Calculated properties

| compound | symmetry | case | theory | remark | result |
|---|---|---|---|---|---|
| rhombohedral Sc<sub>2</sub>SeTe<sub>2</sub> | R-3m, #166 | ultrathin sheet, 1 layer thick | LDA | doubtful | vacuum work function 5.29 eV |
| trigonal PtK<sub>2</sub>F<sub>6</sub> | P-3, #147 | neutral interstitial H atom (H<sub>i</sub>), pure-element reservoirs, 27-atom supercell | SevenNet-l3i5 (machine-learned potential) | - | formation energy -0.45 eV |
| L12 MnNi3 | Pm-3m | (111) surface, 6.2 Å film | LDA | doubtful: it includes the strain energy of another functional's geometry | surface energy 2.63 J m⁻² |
| TaNb2P3 | P-6m2 | - | LAK | - | near-Fermi-level density of states (DOS, window half-width ≈ 0.4 eV) 0.205 states/eV per atom |